r²SCAN+rVV10 gives a P atom (in F4P; bonded to 4 F, and to O of the surface) of reacted PF5 (split into F4HOP (with OH from the slab, with no bond to the surface) and F (on Si)) on α-cristobalite SiO<sub>2</sub> (101) with silanol number α<sub>OH</sub> = 4.9 nm⁻² (single silanols) (surface coverage 0.61 nm⁻²) (remark: other products may be lower) a minimum P–F bond length of 1.55 Å, a P-F bond length (max) of 1.61 Å, a P–O(surf) bond length of 1.57 Å and a z − z(top heavy atom of the adsorbate-free surface) of 2.6 Å. DD-PBE0 predicts that oxygen vacancy in amorphous gallium–zinc oxide (Ga:Zn atomic ratio 1:5) (E<sub>F</sub> at CBM, ½O<sub>2</sub> as reference state, 150-atom structure no. 7) (remark: a learned potential made the glass; not checked against measurements; corrected for the glass's own relaxation) has a formation energy of the most stable site plus percolation barrier for migration, charge +2 of 4.87 eV. LAK on r²SCAN geometries predicts that an O atom (bonded to 2 In and 1 Zn; 3.38 Å from the defect) at interstitial H (charge -1; as H on metal; nearest metals Zn at 1.7 Å, Zn at 1.8 Å, Zn at 3.5 Å, Ga at 3.6 Å and In at 3.7 Å) in low-density a-InGaZnO<sub>4</sub> (ρ = 5.24 g/cm³) (remark: such values missed their lab check; a learned potential made the glass; usually not the lowest form at this charge; includes a lasting rearrangement of the glass) has a ¹⁷O quadrupole coupling constant (C_Q) of 4.81 MHz. hybrid DFT (HSE06) predicts that an interstitial hydrogen atom next to an interstitial hydrogen atom in CuAu-type InGaAs<sub>2</sub> (alloy with ordered site occupancies, energetically preferred defect structure taken separately for each charge) (remark: not checked against measurements) has a relaxation volume of the defect with charge 0 of 6.0 Å^3, a slope of the defect formation energy versus biaxial strain in the (001) plane (tensile positive) for charge state 0 of -22 meV/% and a formation-energy slope versus tensile strain under uniaxial stress along [100] of the tetragonal cell, q = 0 of -11 meV/%. ωB97X-D3(BJ) gives gaseous CoCl2(SMe2)⁻ (triplet, anion of: dichloro(dimethyl sulfide)cobalt) a Hirshfeld charge on Co of -0.09 e, a partial charge per Cl atom (Hirshfeld) of -0.47 e, a Hirshfeld charge on the dimethyl sulfide ligand of 0.03 e, a Hirshfeld spin population on the Co atom of 1.90, a Hirshfeld spin density on each chlorine atom of 0.04 and a Hirshfeld spin population on the dimethyl sulfide ligand of 0.01. r²SCAN + T-matrix and Boltzmann transport gives Rh on C's site in 3C-SiC [F-43m] (charge +1, no free-carrier scattering) (remark: this method missed its lab check on dopants that give free carriers; the defect's scattering is probably a little low; may not be converged in the phonon mesh) a n<sub>defect</sub> for a 10% reduction in κ<sub>L</sub> at 300 K of 4e+18 per cm³ and a n<sub>defect</sub> for a 50% reduction in κ<sub>L</sub> at 300 K of 6.1e+19 per cm³. DFT (r2SCAN) gives an O atom (bonded to 1 In and 2 Zn at 1.93 to 2.07 Å) in indium zinc oxide (amorphous, 5 In per 1 Zn) (melt-quench model no. 2, without defects) (remark: such values missed their lab check; a learned potential made the glass) a ¹⁷O quadrupole coupling constant (C_Q) of 3.48 MHz and an asymmetry parameter η of the electric field gradient tensor of 0.80. r²SCAN-D4//ωB97X-D3(BJ) predicts that the Br-loss channel forming GeFBr⁻ in DEA to gaseous GeFBr<sub>2</sub> (remark: not checked against measurements) has a thermodynamic threshold energy at 0 K of 0.24 eV. one-shot HSE06 on r²SCAN+rVV10 orbitals and geometries gives a free-standing (001) film of 4 cation layers cut from anatase (I41/amd) TiO2 (bare) (remark: not checked against measurements) a surface formation energy (mean of both faces) of 1.1 J m⁻². LAK ΔSCF on r²SCAN geometries gives a Zn atom (with a share of the trapped electrons; neighbours O at 2.00, 2.03 and 2.10 Å; nearest metal Zn at 2.52 Å; 2.41 Å from the defect) at interstitial H (charge -1; as a hydroxyl; nearest metals Zn at 2.2 Å, Zn at 2.4 Å, Zn at 2.4 Å, Zn at 2.4 Å and Zn at 2.4 Å) in indium zinc oxide (amorphous, 1 In per 3 Zn) (remark: not checked against measurements; a learned potential made the glass; it may ionize in a larger cell; metals trap two of the electrons, and in HSE06 such forms are almost never as stable as charge +1; without the cell's charged background, about 0.2 eV higher per unit of positive charge) a Zn 2p binding energy relative to the average for zinc in the defect-free film of -0.22 eV. DFT (r2SCAN) predicts that substitutional Si on the Ru site at the Σ5(210)[001] symmetric tilt grain boundary of CsCl-type RuAl (solute concentration per unit boundary area: 0.84 nm⁻²) (remark: not checked against measurements) has a segregation energy from the same sort of site in bulk RuAl (negative if bound) at the most stable site of -2.33 eV. binary-encounter-Bethe (BEB) theory on Hartree-Fock orbitals with an ωB97M-V threshold predicts that gaseous Ru(EtCp)2 (name: bis(ethylcyclopentadienyl)ruthenium) (remark: not checked against measurements; Hartree-Fock's electronic state may differ from DFT's) has a total EI cross section (50 eV) of 35.6 Å², a total EI cross section (70 eV) of 37.7 Å², a total EI cross section (100 eV) of 36.7 Å², a total EI cross section (200 eV) of 29.2 Å², a total EI cross section (500 eV) of 17.1 Å² and a total EI cross section (1000 eV) of 10.4 Å². hybrid DFT (HSE06) gives Si,C-codoped wurtzite Al<sub>0.67</sub>Sc<sub>0.33</sub>N with 4.17% of the cation sites occupied by Si and 4.17% of the anion sites by C (0 GPa, Al<sub>30</sub>Sc<sub>16</sub>Si<sub>2</sub>C<sub>2</sub>N<sub>46</sub> quasirandom supercell, single configuration, one polar domain) (remark: not checked against measurements) a second-order elastic constant C11 of 317 GPa, a second-order elastic constant C12 of 152 GPa, a second-order elastic constant C13 of 131 GPa, a second-order elastic constant C33 of 218 GPa and a second-order elastic constant C44 of 107 GPa. DD-PBE0 + transition-state theory with r²SCAN prefactors predicts that H_i in a-In-Ga-Zn-O (In:Ga:Zn = 1:1:4) (156-atom model no. 4) (remark: a learned potential made the glass; the activation energy is too high, to judge by measurements) has a common logarithm of the defect's diffusion coefficient in cm² s⁻¹, charge state +1, 100 °C of -15.7, a common logarithm of the defect's diffusion coefficient in cm² s⁻¹, charge state +1, 200 °C of -12.6, a common logarithm of the defect's diffusion coefficient in cm² s⁻¹, charge state +1, 300 °C of -10.7 and a common logarithm of the defect's diffusion coefficient in cm² s⁻¹, charge state +1, 400 °C of -9.3. B2GP-PLYP-D3(BJ)//ωB97X-D3(BJ) predicts that the gas-phase dissociative electron attachment e⁻ + AlMe2(NEtMe) → AlMe2 + NEtMe⁻ (remark: not checked against measurements) has a thermodynamic threshold energy at 0 K of 3.47 eV. rev-vdW-DF2 gives an ordered monolayer of the carboxylic acid C12H22O2 (R-COOH → RCOO* + H*, R = undec-10-enyl, H* on a surface anion) on adsorbate-free monoclinic HfO<sub>2</sub>(-111) surface (remark: not checked against measurements; a small difference, which magnifies errors) an incremental reaction energy per added molecule (2.29 → 4.58 nm⁻², negative if exothermic) of -2.3 eV. DFT (LDA) predicts that parallel-stacked bilayer HfS<sub>2</sub> (AbC AbC) (atomic planes listed from the bottom, A/B/C for anions and a/b/c for cations) (remark: not checked against measurements) has a valence band edge E<sub>v</sub> relative to the vacuum above the top surface of -6.367 eV and an energy of the conduction band bottom with the top-side vacuum level set to zero of -5.490 eV. CCSD(T)//ωB97X-D3(BJ) predicts that the gas-phase dissociative electron attachment e⁻ + SiMe2(vinyl) → SiMe(vinyl)⁻ + CH3 (remark: not checked against measurements) has a thermodynamic threshold energy at 0 K of 1.86 eV. rev-vdW-DF2 predicts that *MoO<sub>2</sub>I<sub>2</sub> + *B → *MoO<sub>2</sub>I + *BI on Mo(110) (remark: this method puts whole depositions too far uphill; a bond is so stretched that an adsorbate may be little more than its pieces) has a reaction energy for separately adsorbed reactants and products of 0.62 eV. harmonic transition-state theory on rev-vdW-DF2 gives HBr* + * → Br* + H* on Si-terminated tetragonal MoSi<sub>2</sub>(112), with * a surface site (remark: this method missed its lab check on barriers) a lg(k<sub>fwd</sub>/s⁻¹) at 200 °C of 12.1, a lg(k<sub>fwd</sub>/s⁻¹) at 300 °C of 12.1, a lg(k<sub>fwd</sub>/s⁻¹) at 400 °C of 12.0, a base-10 logarithm of the per-site reverse rate constant in s⁻¹ at 300 °C and unit coverages of -2.5 and a log10 of the reaction probability per incident gas molecule at 300 °C of -0.2. r²SCAN-D4/SMD//B3LYP-D4 predicts that Ga–As bond cleavage in Ga(OH)<sub>2</sub>(H<sub>2</sub>O)-AsH<sub>2</sub> (a cluster model of GaAs) by HBr in aqueous solution (3 additional explicit water molecules, 1 M preassociated etchant, incoming ligand binds to the metal first) (remark: this method missed its lab check; includes the metal's uptake of water; the metal may hold too few waters) has a ΔG<sub>RC</sub> relative to isolated reactants (T = 25 °C) of -27.9 kJ/mol, a relative Gibbs energy of TS1 (Ga-Br formation, 25 °C, separated reactants taken as zero) of -12.1 kJ/mol, a Gibbs energy change at 25 °C from the separated reactants to the first intermediate (bond uncleaved, metal bearing a new group other than water) of -46.5 kJ/mol, a ΔG‡(TS2, H transfer) measured from the separated reactants at 25 °C of 18.8 kJ/mol, a relative free energy of the bond-intact second intermediate bearing a new non-aqua ligand on the metal (25 °C, sum of isolated reactants set to zero) of -2.4 kJ/mol and a free energy of the product complex with respect to the isolated reactants at 25 °C of -29.7 kJ/mol. PBE0-D3(BJ) predicts that the gas-phase reaction CoF3 → CoF2 + F has a d(Co-F) to the leaving ligand in the reactant of 1.716 Å, a Wiberg-Mayer bond order to the leaving group (total) of 0.64, a relaxed force constant of the cleaved bond, before cleavage of 449 N/m, a QTAIM charge of the leaving ligand in the reactant of -0.61 e and a vertical electronic dissociation energy (unrelaxed fragments) of 358 kJ/mol. ωB97M-V/SMD//B3LYP-D4 gives the second saddle point on the path by which F⁻ cleaves the Si–N bond of the SiCN model compound Si(NH<sub>2</sub>)<sub>3</sub>-NHCH<sub>3</sub> in water (3 further explicit waters, etchant at 1 mol/L, associative path; at this point: H transfer) a WBI of the Si–N bond to the leaving group of 0.52, an IAO charge on the central Si atom of 1.74 e and a leaving N atom charge (IAO) of -0.75 e. CCSD(T)//ωB97X-D3(BJ) gives the polar dissociation of gaseous ZnCl(O<sub>2</sub>CH) under electron impact (negative ion: ZnCl⁻, positive ion: rearranged O<sub>2</sub>CH⁺) (remark: not checked against measurements) a thermodynamic threshold energy at 0 K of 10.01 eV. ωB97M-V//r²SCAN+rVV10 predicts that the reaction Ni* + Cl* + HBr(g) → NiBr* + HCl(g) at a top Ni atom (originally bonded to 5 Cl) on NiCl2(10-14) (1.44 nm² cell) (remark: not checked against measurements) has an energy of reaction for ligand uptake of -0.13 eV. r²SCAN+rVV10 gives structurally rearranged NH<sub>2</sub>- and NH-functionalized amorphous Si<sub>3</sub>N<sub>4</sub> with fluorine in place of 2.6 NH<sub>2</sub> groups per square nanometer (in-plane supercell area: 1.16 nm2) (remark: one patch of a glass that a learned potential made) a ΔE<sub>vac</sub> vs. the unmodified surface (referenced to the potential deep in the slab) of 0.81 eV. PBEsol on r²SCAN geometries gives Si-site B at a (001) planar stacking fault (SF) in titanium disilicide [#70] (fault vector 1/4[110], cell axes ordered b < a < c) (remark: not checked against measurements) a ΔE<sub>seg</sub> (site adjacent to the fault plane, nearest position, negative = segregation favored) of 0.109 eV and a ΔE<sub>seg</sub> (most favorable site near the fault, negative = segregation favored) of 0.034 eV. scalar-relativistic r²SCAN gives a free pair of neutral nitrogen and iridium atoms (μ < 0 if Ir is δ−, lowest-energy electronic solution found) a net electric dipole at a pair distance of 1.1 Å of -1.62 D, a net electric dipole at a pair distance of 1.2 Å of -0.75 D, a net electric dipole at a pair distance of 1.3 Å of -0.01 D, a net electric dipole at a pair distance of 1.4 Å of 0.60 D and a net electric dipole at a pair distance of 1.5 Å of 1.10 D. hybrid DFT (HSE06) predicts that an O vacancy near the interface of SiO2 on the polar faces of GaN (4.4 Å into the amorphous SiO2 from interface 1, the Ga face, (0001), of GaN against SiO2, at a site bonded to 2 Si) (remark: one site in one model; one charge is only metastable; the defect moves or rebonds away from this site; not converged with the cell's size; this method missed its lab check; includes rebonding) has a 1D configuration coordinate offset ΔQ, charge states +2/0 of 16.7 amu^½ Å. harmonic transition-state theory on r²SCAN+rVV10//rev-vdW-DF2 predicts that CH<sub>2</sub>C(N)CH<sub>2</sub>O* dissociation to CH<sub>2</sub>C(CH<sub>2</sub>)N* + O* at the (111) surface of copper (remark: the same calculation in rev-vdW-DF2 missed its lab check on barriers) has a lg(k<sub>fwd</sub>/s⁻¹) at 200 °C of 1.3, a lg(k<sub>fwd</sub>/s⁻¹) at 300 °C of 3.4, a lg(k<sub>fwd</sub>/s⁻¹) at 400 °C of 4.9 and a base-10 logarithm of the per-site reverse rate constant in s⁻¹ at 300 °C and unit coverages of 6.1. DD-PBE0 predicts that self-trapped holes (a peroxide at charge +2) in amorphous In-Ga oxide (In:Ga = 1:2) (on atoms within a few Å of an O site at the top of the valence band, originally bonded to Ga at 1.81 Å, Ga at 1.86 Å) (remark: a learned potential made the glass; not checked against measurements, and a related check on crystals missed; a single hole may be bound too weakly; one site in one model) has an effective correlation energy U of -0.42 eV. r²SCAN on HSE06 geometries gives a copper substitutional on silicon in disilicon dinitride oxide [#36] (charge -1, spin 1, about C1 symmetry, nucleus: Cu with 1 O at 1.82 Å and 3 N at 1.87 to 1.91 Å, part of the defect and with the most spin) a Voronoi spin population of the atom of 0.929 electrons.